ScAuSn (#186), (10-10) face, 3.9 Å film by r²SCAN+D3(BJ)-ATM => electronic DOS in a window of about ±0.2 eV centered on the Fermi energy 1.013 states/eV per atom